Relaxed structures from a DFT study of these cases:
- interstitial C in Hf2Si (I4/mcm)
- C on Si's site near Si on Hf's site in Hf2Si (I4/mcm)
- C on Si's site in Hf2Si (I4/mcm)

They can include metastable forms and reference structures, such as a clean host or a free molecule. Learned potentials proposed many of the starting structures, and made any amorphous part.

A periodic cell (CHf128Si64), relaxed in r2SCAN:
193
Lattice="-13.1119 0 -10.3484 0 13.1119 -10.3484 0 -13.1119 -10.3484" pbc="T T T"
Hf -10.864 -1.03 -28.446
Si -13.105 0.019 -27.146
Hf -12.08 -2.246 -25.855
Hf -8.804 -1.025 -25.871
Hf -10.859 1.029 -25.871
Hf -12.082 4.305 -25.874
Si -9.827 -3.278 -24.568
Si -6.556 0.001 -24.578
Si -9.833 3.278 -24.578
Hf -12.083 -4.307 -23.275
Hf -7.583 -2.249 -23.281
Hf -10.86 -1.026 -23.279
Hf -4.307 -1.025 -23.284
Hf -8.805 1.029 -23.284
Hf -12.082 2.251 -23.281
Hf -10.859 5.526 -23.284
Si -9.832 -3.278 -21.988
Si -6.557 0.003 -21.99
Si -9.831 3.277 -21.99
Si -13.105 6.537 -22.009
Hf -12.021 10.925 -20.803
Hf -12.083 -8.805 -20.696
Hf -8.806 -7.583 -20.697
Hf -10.861 -5.529 -20.696
Hf -7.585 -4.307 -20.696
Hf -12.084 -2.25 -20.698
Hf -5.537 -2.247 -20.699
Hf -8.805 -1.028 -20.697
Hf -2.248 -1.03 -20.709
Hf -10.862 1.028 -20.697
Hf -4.31 1.032 -20.695
Hf -7.583 2.25 -20.696
Hf -12.081 4.297 -20.699
Hf -5.528 4.306 -20.696
Hf -8.802 5.524 -20.695
Hf -10.864 7.586 -20.709
Si -9.832 -9.831 -19.403
Si -6.559 -6.558 -19.403
Si -9.834 -3.278 -19.403
Si -3.312 -3.278 -19.403
Si -6.559 0.002 -19.404
Si 0 0.034 -19.403
Si -9.832 3.275 -19.404
Si -3.28 3.281 -19.404
Si -6.553 6.554 -19.404
Si -9.8 9.834 -19.403
Hf -12.081 -10.853 -18.108
Hf -7.583 -8.806 -18.111
Hf -10.862 -7.584 -18.11
Hf -8.805 -5.528 -18.11
Hf -2.248 -5.526 -18.097
Hf -12.084 -4.306 -18.109
Hf -5.537 -4.309 -18.108
Hf -7.585 -2.249 -18.111
Hf -10.861 -1.027 -18.111
Hf -4.316 -1.021 -18.108
Hf -8.806 1.027 -18.109
Hf -2.257 1.038 -18.108
Hf -12.083 2.249 -18.111
Hf -5.528 2.25 -18.111
Hf -7.584 4.306 -18.111
Hf -10.855 5.518 -18.108
Hf -4.305 5.528 -18.109
Hf -8.796 7.577 -18.108
Hf -1.091 -2.187 -18.003
Hf -12.021 8.743 -18.003
Si -9.831 -9.833 -16.816
Si -6.557 -6.559 -16.816
Si -9.832 -3.278 -16.819
Si -3.297 -3.285 -16.798
Si -6.557 0.002 -16.816
Si -9.832 3.277 -16.816
Si -3.28 3.279 -16.816
Si -6.555 6.554 -16.816
Si -9.815 9.841 -16.798
Hf -7.584 -10.862 -15.522
Hf -5.528 -8.806 -15.522
Hf -8.805 -7.585 -15.523
Hf -2.253 -7.585 -15.522
Hf -10.86 -5.53 -15.527
Hf -4.307 -5.531 -15.522
Hf -7.583 -4.307 -15.526
Hf -1.032 -4.31 -15.506
Hf -12.083 -2.249 -15.532
Hf -5.535 -2.246 -15.517
Hf -8.803 -1.027 -15.528
Hf -2.263 -1.015 -15.499
Hf -10.861 1.031 -15.528
Hf -4.311 1.033 -15.521
Hf -7.584 2.25 -15.523
Hf -1.032 2.257 -15.517
Hf -12.08 4.299 -15.517
Hf -5.528 4.306 -15.523
Hf -8.801 5.523 -15.521
Hf -2.251 5.525 -15.528
Hf -10.849 7.571 -15.499
Hf -4.309 7.583 -15.528
Hf -7.577 8.802 -15.517
Hf -5.529 10.863 -15.526
Si -3.279 -9.834 -14.229
Si -6.556 -6.557 -14.229
Si 0 -6.563 -14.219
Si -9.827 -3.278 -14.239
Si -3.285 -3.278 -14.219
Si -6.556 0.003 -14.229
Si 0 0.007 -14.219
Si -9.831 3.278 -14.229
Si -3.281 3.278 -14.229
Si 0 6.549 -14.239
Si -6.556 6.553 -14.229
Si -3.285 9.834 -14.239
Hf -12.08 -4.31 -12.952
Hf -10.849 -1.015 -12.959
Hf -2.263 7.571 -12.959
Hf -2.253 -12.082 -12.936
Hf -5.528 -10.862 -12.937
Hf -7.584 -8.806 -12.937
Hf -1.029 -8.807 -12.932
Hf -4.307 -7.585 -12.935
Hf -8.804 -5.531 -12.936
Hf -2.252 -5.53 -12.931
Hf -5.529 -4.307 -12.932
Hf -7.577 -2.246 -12.941
Hf -1.029 -2.249 -12.927
Hf -4.309 -1.027 -12.93
Hf -8.801 1.033 -12.937
Hf -2.251 1.031 -12.93
Hf -12.08 2.257 -12.941
Hf -5.528 2.25 -12.935
Hf -7.584 4.306 -12.935
Hf -1.032 4.299 -12.941
Hf -10.861 5.525 -12.93
Hf -4.311 5.523 -12.937
Hf -8.803 7.583 -12.93
Hf -5.535 8.802 -12.941
Si -9.815 -3.285 -11.66
Si -3.297 9.841 -11.66
Si -3.281 -9.833 -11.642
Si -6.555 -6.559 -11.642
Si 0 -6.558 -11.639
Si -3.28 -3.278 -11.639
Si -6.555 0.002 -11.642
Si 0 0.002 -11.639
Si -9.832 3.279 -11.642
Si -3.28 3.277 -11.642
Si -6.557 6.554 -11.642
Hf -1.091 8.743 -10.455
Hf -1.031 -10.853 -10.35
Hf -7.575 -4.309 -10.35
Hf -2.25 -7.584 -10.348
Hf -4.306 -5.528 -10.348
Hf -1.028 -4.306 -10.349
Hf -5.527 -2.249 -10.347
Hf -8.796 -1.021 -10.35
Hf -2.251 -1.027 -10.347
Hf -10.855 1.038 -10.35
Hf -4.305 1.027 -10.349
Hf -7.584 2.25 -10.347
Hf -1.029 2.249 -10.347
Hf -5.528 4.306 -10.347
Hf -2.257 5.518 -10.35
Hf -4.316 7.577 -10.35
Si 0 -6.556 -9.055
Si -3.278 -3.278 -9.055
Si -6.553 0.002 -9.054
Si 0 0 -9.055
Si -3.28 3.275 -9.054
Si 0 6.522 -9.055
C 0 9.834 -9.055
Hf -1.029 -8.805 -7.763
Hf -2.251 -5.529 -7.762
Hf -5.527 -4.307 -7.763
Hf -7.575 -2.247 -7.76
Hf -1.028 -2.25 -7.76
Hf -4.306 -1.028 -7.761
Hf -8.802 1.032 -7.763
Hf -2.25 1.028 -7.761
Hf -5.528 2.25 -7.762
Hf -1.031 4.297 -7.76
Hf -4.31 5.524 -7.763
Si 0 -6.558 -6.471
Si -3.28 -3.278 -6.471
Si -6.555 0.003 -6.468
Si 0 0.002 -6.471
Si -3.281 3.277 -6.468
Si -0.007 6.537 -6.45
Hf -1.029 -4.307 -5.183
Hf -2.252 -1.026 -5.179
Hf -4.307 1.029 -5.175
Hf -1.029 2.251 -5.177
Si 0 0.007 -3.89
Hf -1.032 -2.246 -2.604
Si -0.007 0.019 -1.312

A periodic cell (CHf127Si64), relaxed in r2SCAN:
192
Lattice="-13.1119 0 -10.3484 0 13.1119 -10.3484 0 -13.1119 -10.3484" pbc="T T T"
Si -13.098 -0.024 -29.752
Hf -12.085 2.243 -28.461
Hf -10.855 -1.027 -28.442
Si -13.11 -0.005 -27.161
Hf -12.084 -2.252 -25.867
Hf -8.802 -1.026 -25.869
Hf -10.862 1.034 -25.868
Hf -12.096 4.309 -25.874
Si -9.831 -3.278 -24.573
Si -13.111 0.002 -24.576
Si -6.55 0 -24.576
Si -9.839 3.291 -24.58
Hf -12.085 -4.309 -23.28
Hf -7.575 -2.251 -23.283
Hf -10.86 -1.024 -23.283
Hf -8.804 1.037 -23.285
Hf -12.089 2.263 -23.286
Hf -10.877 5.543 -23.306
C -12.808 8.941 -22.174
Si -9.831 -3.277 -21.999
Si -13.109 0.005 -21.991
Si -6.553 0.004 -21.994
Si -9.84 3.299 -21.996
Hf -11.005 7.732 -20.859
Hf -12.087 -8.818 -20.703
Hf -8.807 -7.586 -20.698
Hf -10.86 -5.529 -20.709
Hf -7.583 -4.304 -20.705
Hf -12.081 -2.252 -20.71
Hf -5.524 -2.245 -20.699
Hf -2.237 -1.056 -20.692
Hf -8.807 -1.025 -20.71
Hf -10.862 1.042 -20.702
Hf -4.297 1.017 -20.705
Hf -7.59 2.259 -20.704
Hf -12.087 4.33 -20.709
Hf -5.536 4.315 -20.706
Hf -8.853 5.583 -20.719
Hf -12.068 10.829 -20.677
Si -9.836 -9.834 -19.402
Si -6.56 -6.555 -19.403
Si -9.834 -3.278 -19.393
Si -3.308 -3.274 -19.368
Si -13.104 -0.004 -19.406
Si -6.556 0.005 -19.413
Si -9.84 3.297 -19.416
Si -3.281 3.271 -19.414
Si -6.573 6.564 -19.414
Si -9.845 9.838 -19.418
Hf -8.801 -12.076 -18.101
Hf -7.587 -8.802 -18.105
Hf -10.869 -7.582 -18.105
Hf -4.319 -7.593 -18.099
Hf -8.812 -5.531 -18.116
Hf -2.279 -5.545 -18.059
Hf -12.085 -4.313 -18.105
Hf -5.542 -4.309 -18.099
Hf -1.033 -2.253 -18.098
Hf -7.582 -2.242 -18.118
Hf -10.852 -1.025 -18.12
Hf -4.313 -1.024 -18.106
Hf -8.802 1.037 -18.114
Hf -2.246 1.019 -18.117
Hf -12.08 2.244 -18.106
Hf -5.535 2.257 -18.119
Hf -7.596 4.32 -18.123
Hf -10.868 5.536 -18.108
Hf -4.316 5.525 -18.122
Hf -8.816 7.595 -18.11
Hf -12.078 8.803 -18.086
Hf -7.582 10.861 -18.101
Si -9.837 -9.825 -16.814
Si -6.566 -6.552 -16.807
Si -9.827 -3.279 -16.841
Si -3.291 -3.275 -16.802
Si -13.093 -0.023 -16.811
Si -6.558 0.009 -16.819
Si -9.836 3.28 -16.818
Si -3.283 3.273 -16.828
Si -6.561 6.56 -16.822
Si -9.833 9.835 -16.809
Hf -7.585 -10.858 -15.519
Hf -5.531 -8.802 -15.514
Hf -8.831 -7.552 -15.521
Hf -2.252 -7.59 -15.516
Hf -10.899 -5.493 -15.533
Hf -4.317 -5.527 -15.513
Hf -7.592 -4.288 -15.544
Hf -1.031 -4.307 -15.514
Hf -12.031 -2.27 -15.533
Hf -5.539 -2.246 -15.519
Hf -8.791 -1.047 -15.536
Hf -2.253 -1.025 -15.516
Hf -10.843 1.005 -15.521
Hf -4.306 1.032 -15.527
Hf -1.034 2.245 -15.527
Hf -7.585 2.256 -15.526
Hf -12.085 4.298 -15.522
Hf -5.53 4.308 -15.531
Hf -8.807 5.529 -15.524
Hf -2.261 5.519 -15.536
Hf -10.863 7.583 -15.529
Hf -4.304 7.581 -15.524
Hf -7.58 8.808 -15.524
Hf -5.511 10.86 -15.516
Si -0.026 6.553 -14.253
Si -3.275 -9.842 -14.225
Si -0.001 -6.563 -14.224
Si -6.579 -6.537 -14.227
Si -3.282 -3.275 -14.224
Si -13.094 -0.051 -14.213
Si -6.552 0.013 -14.236
Si -9.833 3.276 -14.231
Si -3.283 3.275 -14.236
Si -6.556 6.555 -14.231
Si -3.234 9.826 -14.212
Si -11.537 -3.943 -13.19
Hf -8.833 -5.44 -12.959
Hf -5.53 -10.859 -12.937
Hf -7.596 -8.789 -12.94
Hf -1.022 -8.823 -12.934
Hf -4.318 -7.585 -12.938
Hf -2.256 -5.531 -12.932
Hf -5.541 -4.293 -12.936
Hf -7.545 -2.21 -12.925
Hf -1.029 -2.248 -12.931
Hf -10.82 -1.03 -12.926
Hf -4.305 -1.023 -12.934
Hf -8.792 1.032 -12.934
Hf -2.248 1.032 -12.936
Hf -12.074 2.217 -12.936
Hf -5.526 2.258 -12.936
Hf -7.584 4.306 -12.937
Hf -1.047 4.303 -12.949
Hf -10.861 5.523 -12.932
Hf -4.308 5.521 -12.937
Hf -8.803 7.582 -12.935
Hf -2.245 7.586 -12.936
Hf -5.509 8.801 -12.938
Hf -0.848 10.659 -12.91
Hf -4.3 12.076 -12.935
Si -6.582 -6.541 -11.654
Si -13.1 -0.062 -11.654
Si -0.043 6.533 -11.667
Si -3.278 -9.842 -11.646
Si -0.002 -6.564 -11.645
Si -3.281 -3.276 -11.64
Si -9.733 -3.179 -11.62
Si -6.54 0.017 -11.634
Si -9.832 3.273 -11.642
Si -3.279 3.278 -11.638
Si -6.555 6.554 -11.643
Si -3.267 9.834 -11.642
Hf -1.026 -10.889 -10.355
Hf -2.255 -7.589 -10.358
Hf -4.319 -5.526 -10.355
Hf -1.03 -4.31 -10.359
Hf -10.863 1.023 -10.351
Hf -7.582 -4.297 -10.349
Hf -5.524 -2.239 -10.346
Hf -8.784 -0.993 -10.324
Hf -2.247 -1.026 -10.348
Hf -4.298 1.032 -10.341
Hf -7.581 2.253 -10.341
Hf -1.027 2.25 -10.344
Hf -5.525 4.307 -10.345
Hf -2.253 5.528 -10.343
Hf -4.313 7.583 -10.343
Hf -1.116 8.752 -10.244
Si -0.001 -6.564 -9.065
Si -3.273 -3.28 -9.056
Si -6.543 0.007 -9.039
Si -3.274 3.277 -9.046
Si -0.002 6.562 -9.038
Hf -1.032 -8.816 -7.772
Hf -2.249 -5.536 -7.766
Hf -5.524 -4.304 -7.759
Hf -1.019 -2.254 -7.757
Hf -4.294 -1.03 -7.753
Hf -2.238 1.021 -7.754
Hf -1.022 4.305 -7.759
Hf -5.523 2.254 -7.749
Si -0.007 -6.569 -6.48
Si -3.263 -3.287 -6.468
Si -6.547 0 -6.459
Si -3.272 3.271 -6.457
Si -0.002 6.552 -6.455
Hf -1.015 -4.317 -5.222
Hf -2.221 -1.054 -5.163
Hf -4.288 1.013 -5.166
Hf -1.021 2.225 -5.164
Hf -2.235 1.012 -2.587

A periodic cell (CHf127Si64), relaxed in r2SCAN:
192
Lattice="-13.1119 0 -10.3484 0 13.1119 -10.3484 0 -13.1119 -10.3484" pbc="T T T"
Si -13.11 0.004 -29.738
Hf -10.849 -1.015 -28.436
Si -13.11 0.003 -27.158
Hf -12.082 -2.251 -25.87
Hf -8.801 -1.027 -25.869
Hf -10.861 1.033 -25.866
Hf -12.093 4.31 -25.868
Si -9.831 -3.279 -24.575
Si -6.552 0 -24.576
Si -9.834 3.278 -24.58
Si -13.11 6.584 -24.568
Hf -12.082 -4.308 -23.276
Hf -7.577 -2.252 -23.282
Hf -10.86 -1.028 -23.282
Hf -8.803 1.029 -23.284
Hf -12.086 2.254 -23.284
Hf -7.592 4.314 -23.282
Hf -10.866 5.504 -23.284
C -12.819 9.541 -22.072
Si -9.83 -3.278 -21.989
Si -6.554 0.001 -21.991
Si -9.832 3.279 -21.987
Hf -10.973 7.695 -20.817
Hf -12.086 -8.81 -20.698
Hf -8.807 -7.583 -20.694
Hf -10.861 -5.529 -20.698
Hf -7.58 -4.304 -20.698
Hf -12.082 -2.251 -20.707
Hf -5.519 -2.248 -20.698
Hf -8.803 -1.026 -20.701
Hf -2.244 -1.034 -20.685
Hf -10.863 1.035 -20.701
Hf -4.303 1.025 -20.702
Hf -7.585 2.252 -20.697
Hf -12.089 4.297 -20.698
Hf -5.53 4.307 -20.697
Hf -8.84 5.562 -20.703
Hf -12.024 10.892 -20.638
Si -9.836 -9.83 -19.4
Si -6.56 -6.554 -19.4
Si -9.83 -3.276 -19.405
Si -3.282 -3.28 -19.39
Si -13.11 -0.001 -19.409
Si -6.553 0.003 -19.406
Si -9.835 3.286 -19.409
Si -3.281 3.275 -19.406
Si -13.107 6.546 -19.396
Si -6.564 6.557 -19.409
Si -9.824 9.829 -19.396
Hf -8.801 -12.077 -18.106
Hf -12.083 -10.858 -18.106
Hf -7.587 -8.803 -18.105
Hf -10.867 -7.579 -18.099
Hf -4.313 -7.589 -18.106
Hf -8.811 -5.523 -18.099
Hf -2.263 -5.541 -18.087
Hf -12.081 -4.309 -18.087
Hf -5.532 -4.307 -18.106
Hf -1.028 -2.25 -18.096
Hf -7.58 -2.245 -18.113
Hf -10.855 -1.026 -18.111
Hf -4.305 -1.029 -18.11
Hf -8.803 1.035 -18.114
Hf -2.249 1.027 -18.11
Hf -12.084 2.249 -18.111
Hf -5.533 2.255 -18.113
Hf -7.592 4.314 -18.116
Hf -1.032 4.302 -18.113
Hf -10.866 5.534 -18.117
Hf -4.313 5.525 -18.114
Hf -8.812 7.588 -18.117
Hf -12.076 8.798 -18.082
Si -9.835 -9.828 -16.81
Si -6.562 -6.555 -16.81
Si -9.823 -3.273 -16.821
Si -3.281 -3.279 -16.81
Si -6.555 0.003 -16.819
Si -9.837 3.282 -16.818
Si -3.281 3.277 -16.819
Si -6.56 6.559 -16.818
Si -9.826 9.834 -16.811
Hf -12.082 -2.236 -15.596
Hf -7.584 -10.862 -15.521
Hf -5.528 -8.806 -15.521
Hf -8.824 -7.566 -15.515
Hf -2.251 -7.589 -15.521
Hf -10.891 -5.499 -15.499
Hf -4.311 -5.529 -15.518
Hf -7.588 -4.297 -15.52
Hf -1.027 -4.308 -15.521
Hf -5.525 -2.246 -15.521
Hf -8.804 -1.024 -15.524
Hf -2.251 -1.027 -15.519
Hf -10.861 1.028 -15.522
Hf -4.307 1.029 -15.525
Hf -1.032 2.247 -15.521
Hf -7.585 2.254 -15.526
Hf -12.084 4.303 -15.523
Hf -5.532 4.307 -15.526
Hf -8.807 5.529 -15.522
Hf -2.254 5.526 -15.524
Hf -10.861 7.583 -15.527
Hf -4.306 7.583 -15.522
Hf -7.581 8.806 -15.523
Hf -5.52 10.862 -15.521
Si -3.278 -9.838 -14.228
Si -6.556 -6.556 -14.232
Si 0.001 -6.559 -14.227
Si -9.862 -3.28 -14.219
Si -3.278 -3.279 -14.228
Si -13.106 -0.02 -14.225
Si -6.554 0.006 -14.233
Si 0.001 0 -14.228
Si -9.833 3.28 -14.23
Si -3.284 3.276 -14.233
Si -6.558 6.555 -14.23
Si -3.258 9.829 -14.225
Hf -5.529 -10.861 -12.936
Hf -1.026 -8.813 -12.933
Hf -4.307 -7.587 -12.936
Hf -8.782 -5.524 -12.936
Hf -2.25 -5.53 -12.933
Hf -5.532 -4.304 -12.936
Hf -1.027 -2.251 -12.933
Hf -7.578 -2.239 -12.947
Hf -10.865 -1.042 -12.945
Hf -4.306 -1.027 -12.937
Hf -8.802 1.03 -12.936
Hf -2.251 1.028 -12.937
Hf -12.08 2.237 -12.937
Hf -5.531 2.253 -12.937
Hf -7.585 4.307 -12.935
Hf -1.039 4.3 -12.947
Hf -10.862 5.526 -12.933
Hf -4.308 5.524 -12.936
Hf -8.804 7.584 -12.933
Hf -2.236 7.587 -12.945
Hf -5.515 8.802 -12.937
Hf -4.305 12.082 -12.937
Si -9.765 -3.265 -11.657
Si -0.013 6.487 -11.657
Si -3.279 -9.836 -11.643
Si -6.557 -6.558 -11.638
Si 0 -6.56 -11.641
Si -3.278 -3.279 -11.643
Si -6.552 0.005 -11.642
Si 0.001 0 -11.643
Si -9.834 3.279 -11.641
Si -3.283 3.274 -11.642
Si -6.557 6.556 -11.641
Si -3.263 9.836 -11.641
Hf -2.252 -7.587 -10.352
Hf -4.313 -5.527 -10.352
Hf -1.027 -4.308 -10.359
Hf -2.251 -1.027 -10.351
Hf -1.03 -10.871 -10.349
Hf -7.575 -4.301 -10.349
Hf -5.521 -2.245 -10.35
Hf -8.796 -1.023 -10.347
Hf -10.858 1.034 -10.348
Hf -4.306 1.028 -10.347
Hf -1.033 2.243 -10.35
Hf -7.585 2.251 -10.348
Hf -5.529 4.307 -10.348
Hf -2.255 5.518 -10.347
Hf -4.312 7.58 -10.348
Hf -1.058 8.746 -10.29
Si -0.002 -6.56 -9.056
Si -3.277 -3.28 -9.061
Si -6.553 0.002 -9.052
Si -3.28 3.275 -9.052
Hf -2.252 -5.534 -7.763
Hf -5.527 -4.306 -7.762
Hf -7.576 -2.249 -7.758
Hf -1.028 -2.25 -7.768
Hf -4.305 -1.028 -7.764
Hf -2.25 1.027 -7.764
Hf -5.529 2.251 -7.757
Hf -1.029 4.298 -7.758
Si -0.005 -6.567 -6.473
Si -3.278 -3.279 -6.477
Si -6.551 0 -6.464
Si 0.001 0 -6.477
Si -3.278 3.273 -6.464
Si 0 6.548 -6.462
Hf -1.042 -4.308 -5.247
Hf -2.235 -1.043 -5.176
Hf -4.297 1.019 -5.17
Hf -1.028 2.242 -5.172
Hf -0.928 -2.35 -2.596
Hf -2.248 1.027 -2.588
Si -0.002 -0.015 -1.293

A periodic cell (CHf127Si64), relaxed in r2SCAN:
192
Lattice="-13.1119 0 -10.3484 0 13.1119 -10.3484 0 -13.1119 -10.3484" pbc="T T T"
Si -13.097 -0.014 -29.761
Si -13.108 -0.004 -27.168
Hf -12.085 -2.249 -25.868
Hf -8.805 -1.023 -25.868
Hf -10.863 1.04 -25.868
Hf -12.084 4.316 -25.864
Si -9.835 -3.278 -24.579
Si -6.551 0.002 -24.575
Si -9.837 3.297 -24.575
Hf -8.808 -5.527 -23.284
Hf -12.084 -4.306 -23.283
Hf -7.583 -2.25 -23.284
Hf -10.861 -1.026 -23.285
Hf -8.803 1.039 -23.286
Hf -12.085 2.258 -23.284
Hf -10.869 5.564 -23.285
Si -12.437 8.673 -23.219
Si -9.835 -3.277 -21.992
Si -6.551 0.003 -21.995
Si -9.837 3.294 -21.996
Hf -12.082 -8.803 -20.691
Hf -8.81 -7.582 -20.694
Hf -10.862 -5.528 -20.689
Hf -7.581 -4.305 -20.697
Hf -5.519 -2.251 -20.702
Hf -12.084 -2.249 -20.695
Hf -8.804 -1.022 -20.7
Hf -2.227 -1.044 -20.712
Hf -10.862 1.036 -20.7
Hf -4.294 1.023 -20.703
Hf -7.584 2.257 -20.701
Hf -12.083 4.31 -20.7
Hf -5.53 4.316 -20.705
Hf -8.829 5.559 -20.712
Hf -10.906 7.621 -20.748
Hf -12.079 10.845 -20.713
Si -9.835 -9.827 -19.398
Si -6.565 -6.553 -19.397
Si -13.107 -6.546 -19.396
Si -9.832 -3.276 -19.422
Si -3.266 -3.287 -19.411
Si -13.104 -0.009 -19.397
Si -6.551 0.003 -19.412
Si -9.835 3.289 -19.409
Si -3.274 3.277 -19.409
Si -6.565 6.563 -19.409
Si -9.824 9.844 -19.422
Hf -8.804 -12.075 -18.101
Hf -12.083 -10.863 -18.112
Hf -7.59 -8.795 -18.099
Hf -10.864 -7.566 -18.096
Hf -4.317 -7.584 -18.101
Hf -8.814 -5.508 -18.099
Hf -12.063 -4.298 -18.065
Hf -5.525 -4.303 -18.116
Hf -1.022 -2.256 -18.117
Hf -7.581 -2.249 -18.129
Hf -10.847 -1.036 -18.107
Hf -4.302 -1.032 -18.116
Hf -8.802 1.035 -18.122
Hf -2.244 1.022 -18.117
Hf -12.081 2.241 -18.105
Hf -5.531 2.25 -18.116
Hf -7.587 4.312 -18.119
Hf -10.868 5.537 -18.119
Hf -4.309 5.529 -18.116
Hf -8.816 7.594 -18.118
Hf -12.08 8.805 -18.134
Hf -7.58 10.863 -18.097
Hf -10.856 12.08 -18.113
Si -9.836 -9.816 -16.807
Si -13.098 -6.539 -16.794
Si -6.572 -6.538 -16.806
Si -9.809 -3.26 -16.803
Si -3.274 -3.28 -16.819
Si -13.085 -0.034 -16.796
Si -6.561 -0.006 -16.823
Si -9.835 3.279 -16.82
Si -3.28 3.271 -16.825
Si -6.561 6.558 -16.821
Si -9.835 9.836 -16.807
Hf -7.585 -10.854 -15.519
Hf -5.532 -8.793 -15.517
Hf -2.254 -7.583 -15.52
Hf -8.843 -7.531 -15.509
Hf -4.314 -5.523 -15.521
Hf -7.657 -4.264 -15.499
Hf -1.031 -4.307 -15.523
Hf -11.964 -2.294 -15.458
Hf -5.53 -2.252 -15.534
Hf -8.814 -1.093 -15.514
Hf -2.249 -1.029 -15.527
Hf -10.845 1.015 -15.525
Hf -4.311 1.02 -15.528
Hf -7.585 2.245 -15.529
Hf -1.029 2.246 -15.527
Hf -12.084 4.302 -15.524
Hf -5.531 4.303 -15.529
Hf -8.809 5.527 -15.527
Hf -2.263 5.518 -15.532
Hf -10.864 7.583 -15.526
Hf -4.31 7.58 -15.523
Hf -7.582 8.807 -15.523
Hf -5.518 10.86 -15.52
Hf -10.864 -5.36 -15.4
C -9.669 -3.191 -14.714
Si -3.273 -9.837 -14.227
Si -0.001 -6.557 -14.228
Si -6.579 -6.529 -14.23
Si -3.282 -3.278 -14.23
Si -13.075 -0.036 -14.22
Si -6.565 -0.015 -14.238
Si 0.001 0.001 -14.229
Si -9.831 3.274 -14.231
Si -3.286 3.268 -14.235
Si -0.046 6.51 -14.25
Si -6.56 6.553 -14.23
Si -3.268 9.826 -14.219
Hf -8.827 -5.411 -12.961
Hf -7.668 -2.269 -12.974
Hf -10.799 -1.094 -12.96
Hf -5.528 -10.855 -12.937
Hf -7.592 -8.786 -12.939
Hf -1.022 -8.81 -12.935
Hf -4.315 -7.579 -12.938
Hf -2.252 -5.527 -12.934
Hf -5.556 -4.283 -12.941
Hf -1.031 -2.249 -12.938
Hf -4.311 -1.032 -12.94
Hf -8.806 1.012 -12.941
Hf -2.251 1.024 -12.936
Hf -12.074 2.231 -12.939
Hf -5.535 2.24 -12.938
Hf -7.585 4.302 -12.936
Hf -1.042 4.301 -12.938
Hf -10.863 5.523 -12.936
Hf -4.319 5.511 -12.936
Hf -2.265 7.56 -12.937
Hf -5.52 8.799 -12.937
Hf -4.296 12.082 -12.936
Si -6.578 -6.536 -11.655
Si -13.079 -0.026 -11.661
Si -6.561 -0.018 -11.651
Si -3.271 9.828 -11.653
Si -3.273 -9.835 -11.645
Si 0.001 -6.555 -11.641
Si -3.281 -3.278 -11.644
Si -9.809 -3.244 -11.552
Si 0.001 0 -11.642
Si -9.831 3.275 -11.643
Si -3.286 3.267 -11.638
Si -0.057 6.496 -11.617
Si -6.561 6.552 -11.642
Hf -1.018 -10.873 -10.354
Hf -4.315 -5.522 -10.353
Hf -1.033 8.784 -10.374
Hf -2.25 -7.58 -10.347
Hf -7.582 -4.296 -10.348
Hf -1.027 -4.305 -10.346
Hf -5.523 -2.246 -10.346
Hf -8.791 -1.015 -10.338
Hf -2.246 -1.031 -10.342
Hf -10.856 1.028 -10.349
Hf -4.309 1.019 -10.348
Hf -7.585 2.243 -10.347
Hf -1.03 2.242 -10.342
Hf -5.532 4.302 -10.342
Hf -2.272 5.513 -10.338
Hf -4.314 7.581 -10.346
Si -3.27 -3.28 -9.05
Si -0.012 6.555 -9.058
Si -6.551 -0.001 -9.045
Si -3.282 3.267 -9.045
Hf -1.023 -8.8 -7.758
Hf -2.24 -5.528 -7.75
Hf -5.522 -4.303 -7.757
Hf -1.016 -2.258 -7.755
Hf -4.299 -1.033 -7.756
Hf -5.531 2.252 -7.753
Hf -1.029 4.3 -7.757
Hf -2.251 7.579 -7.765
Hf -2.238 1.017 -7.75
Si -3.258 -3.287 -6.456
Si -6.551 0.002 -6.461
Si -3.277 3.273 -6.461
Si -0.002 6.556 -6.467
Hf -2.224 -1.046 -5.158
Hf -4.294 1.021 -5.169
Hf -1.017 2.232 -5.17
Hf -1.005 -4.309 -5.14
Hf -0.995 -2.286 -2.588
Hf -2.229 1.016 -2.59
